Computed values

formula  system  method  remark  E_f^eff at 300 °C (relative to stoichiometric bulk) [eV]
Ni vacancy on Ni/Si-terminated δ-Ni2Si(011)  lowest-energy termination, no surface reconstruction  GGA-PBEsol  not checked against measurements; may depend on the cell's size; may not be converged with the cell's size; this ideal face wouldn't be stable in equilibrium  0.04